DFT results

r²SCAN+rVV10 predicts that a (001)-oriented SrTiO₃/LaAlO₃ perovskite superlattice (1:1 cation layers per repeat, no external stress) (remark: not checked against measurements) has an energy relative to 0.5 perovskite SrTiO3 + 0.5 perovskite LaAlO3 of 40.5 meV per formula unit.